Computed values

When AgMgAuSn (space group F-43m) (constrained to the LiMgAuSn lattice) is calculated with GGA-PBEsol, the calculated band gap is 0.00 eV.
When La2YAlO6 (space group Amm2) is calculated with MACE-MPA-0 (machine-learned potential), the Hill shear modulus is 59.50 GPa and the Hill-averaged Young's modulus is 154.8 GPa.